Computed values

formula, theory, computed Eg [eV]
rhombohedral perovskite cesium germanium bromide, G0W0 with spin-orbit coupling, 1.94